DFT results

r²SCAN run on monoclinic calcium iridium silicide (Ca3Ir2Si4) [#12] finished: calculated band-gap energy (incl. SOC) = 0.00 eV
r²SCAN run on hexagonal vanadium aluminum nitride (V2AlN) [#194] finished: imaginary part of the interband dielectric function at 0.5 eV = 55, imaginary part of the interband dielectric function at 0.75 eV = 41, imaginary part of the interband dielectric function at 1 eV = 25, imaginary part of the interband dielectric function at 1.25 eV = 24, imaginary part of the interband dielectric function at 1.5 eV = 24, imaginary part of the interband dielectric function at 2 eV = 19
HSE run on cubic francium thallium lutetium fluoride (Fr2TlLuF6) [#225] finished: calculated Eg^dir = 6.32 eV, calculated band-gap energy (incl. SOC) = 5.74 eV, calculated SOC-corrected minimum direct gap = 5.96 eV
r²SCAN+rVV10 run on monoclinic rubidium lanthanum bismuth telluride (Rb3La2BiTe6) [#12] finished: calculated band-gap energy = 2.38 eV
r²SCAN+U run on triclinic calcium niobium vanadium oxide (Ca2NbVO6) [#2] finished: splitting between the top valence band and the next same-spin band = 0.00 eV
r²SCAN run on Y2ZrIn3 [P4/mmm] finished: spectral reflectance R(λ) at 450 nm = 48 %, spectral reflectance R(λ) at 550 nm = 50 %, spectral reflectance R(λ) at 633 nm = 50 %, spectral reflectance R(λ) at 650 nm = 50 %
r²SCAN run on hexagonal intermetallic WCo3 [#187] finished: largest on-site spin moment (sphere-integrated) = 1.98 Bohr magnetons
r²SCAN+U run on monoclinic lanthanum aluminum chromium oxide (La2AlCrO6) [#12] finished: average La Bader charge = 2.14 e, average Al Bader charge = 2.59 e, average Cr Bader charge = 1.86 e, average O Bader charge = -1.46 e
HSE run on monoclinic C12H12CoN4O4 [#15] finished: calculated Eg^dir = 3.58 eV
r²SCAN run on Sr2CaReO6 [P21/c] finished: partial DOS of Sr 4d states at EF per eV and Sr atom = 0.021, partial DOS of Ca 3d states at EF per eV and Ca atom = 0.029, partial DOS of Re 5d states at EF per eV and Re atom = 0.63, partial DOS of O 2p states at EF per eV and O atom = 0.070
HSE run on KPrSiSe4 [P21] (remark: 4f levels left out) finished: calculated band-gap energy = 2.93 eV
r²SCAN run on trigonal Hf4Sn2CN [#164] finished: shortest Hf–C distance = 2.27 Å, shortest Hf–N distance = 2.27 Å, shortest Hf–Sn distance = 3.03 Å